Computed values

Task: estimate the DFT-LDA result for a two-dimensional structure of NbS2 (2L, parallel, top-layer S over bottom-layer Nb).
Answer: work function Φ 5.6 eV

Task: estimate the PBEsol+D3 result for a two-dimensional structure of In2Te3 (bilayer, 180° twist, Te on top of Te).
Answer: work function Φ 5.3 eV

Q: What does DFT-LDA give for a sheet of ScSbSeTe2 (two layers, turned 180°, Te over Se) (remark: doubtful)?
A: The work function Φ is 5.8 eV.

Q: What does PBE+D3(BJ) give for a two-dimensional structure of ZrTe2 (2L, parallel, top-layer Te over bottom-layer Zr)?
A: The work function Φ is 4.9 eV.

Q: What does LAK give for a sheet of SnSiCS (two layers, turned 180°, Sn over S) (remark: doubtful)?
A: The work function Φ is 3.3 eV.

Q: What does GGA-PBEsol give for a two-dimensional structure of TaS2?
A: The work function Φ is 6.0 eV.

Q: What does MS2 give for a two-dimensional structure of CoTe2 (2L, parallel, top-layer Te over bottom-layer Co)?
A: The work function Φ is 5.2 eV.

Q: What does PBE+D3(BJ) give for a two-dimensional structure of PtClBr (2L, parallel, top-layer Br over bottom-layer Cl) (remark: doubtful)?
A: The work function Φ is 5.2 eV.

Q: What does rev-vdW-DF2 give for a two-dimensional structure of CrPCl (2L, θ = 180°, P atop Cl) (remark: doubtful)?
A: The work function Φ is 6.4 eV.

Task: estimate the DFT-LDA result for a sheet of InPN2 (two layers, parallel, N over N) (remark: doubtful).
Answer: work function Φ 4.4 eV

Task: estimate the DFT-LDA result for a two-dimensional structure of GaIn2Se4 (remark: doubtful).
Answer: work function Φ 4.5 eV

Q: What does r2SCAN+SOC give for a two-dimensional structure of PbGeSe2Te (remark: doubtful)?
A: The work function Φ is 5.9 eV.

Task: estimate the r2SCAN+D3(BJ) result for a sheet of InBiPBr (two layers, turned 180°, Bi over P) (remark: doubtful).
Answer: work function Φ 5.1 eV

Task: estimate the GGA-PBEsol result for a two-dimensional structure of HfTe2.
Answer: work function Φ 4.7 eV

Q: What does DFT-LDA give for a sheet of VTe2 (two layers, turned 180°, Te over Te)?
A: The work function Φ is 5.2 eV.

Q: What does r2SCAN meta-GGA give for a two-dimensional structure of GaSb (2L, θ = 180°, Sb atop Ga)?
A: The work function Φ is 4.4 eV.

Q: What does rev-vdW-DF2 give for a two-dimensional structure of GeBiSbS4 (two monolayers stacked with a 180° twist, sulfur above deeper-lying sulfur) (remark: doubtful)?
A: The work function Φ is 6.3 eV.

Q: What does DFT-LDA give for a two-dimensional structure of TaSe2 (bilayer, parallel stacking, Se over Se)?
A: The work function Φ is 5.7 eV.

Task: estimate the rev-vdW-DF2 result for a sheet of Si.
Answer: work function Φ 4.7 eV

Q: What does vdW-DF-cx give for a two-dimensional structure of Al2ZnS4 (remark: doubtful)?
A: The work function Φ is 3.2 eV.

Q: What does SCAN give for a sheet of NbSeTe (two layers, turned 180°, Se over a hollow) (remark: doubtful)?
A: The work function Φ is 5.1 eV.

Q: What does DFT-LDA give for a two-dimensional structure of GaTlSeTe (untwisted bilayer, Te facing a hollow of the other layer) (remark: doubtful)?
A: The work function Φ is 4.7 eV.

Task: estimate the DFT-LDA result for a sheet of TiSe2 (two layers, parallel, Se over Ti) (remark: doubtful).
Answer: work function Φ 5.6 eV

Task: estimate the HSE06 hybrid DFT result for a two-dimensional structure of FeBr2 (2L, θ = 0°, Br aligned over a deeper Br atom) (remark: doubtful: this k-mesh is coarse for a metal).
Answer: work function Φ 5.4 eV

Task: estimate the rVV10 result for a sheet of GeGaSbTe4 (remark: doubtful).
Answer: work function Φ 5.0 eV

Q: What does PBE+D3(BJ) give for a two-dimensional structure of PbAl2GeI2 (2L, parallel, top-layer I over bottom-layer Pb) (remark: doubtful)?
A: The work function Φ is 3.8 eV.

Q: What does revPBE+D3(BJ) give for a two-dimensional structure of B2S2Te (2L, θ = 180°, S atop B)?
A: The work function Φ is 3.6 eV.

Q: What does GGA-PBE give for a two-dimensional structure of HfSTe (untwisted bilayer, S facing a hollow of the other layer) (remark: doubtful)?
A: The work function Φ is 4.7 eV.

Q: What does DFT-LDA give for a sheet of Cd2PCl (two layers, turned 180°, Cd over Cl)?
A: The work function Φ is 4.9 eV.

Q: What does r2SCAN+SOC give for a two-dimensional structure of ScGe2SbS5 (two monolayers stacked with a 180° twist, sulfur above deeper-lying sulfur) (remark: doubtful)?
A: The work function Φ is 6.5 eV.

Q: What does revPBE give for a two-dimensional structure of VSSe (remark: doubtful)?
A: The work function Φ is 5.3 eV.

Task: estimate the r2SCAN meta-GGA result for a two-dimensional structure of NbOS (bilayer, one layer rotated by 180°, O at the hollow site) (remark: doubtful).
Answer: work function Φ 6.1 eV